Calculations on SF4 adsorbed on bare monoclinic HfO2(-111) (coverage 0.76 per nm², intact) with r2SCAN+rVV10 (remark: at best metastable, as a reacted form is lower in r2SCAN+rVV10) yield a closest bonding distance of adsorbate F to surface Hf of 2.16 Å and a largest Δd(S-F) on adsorption of 0.288 Å.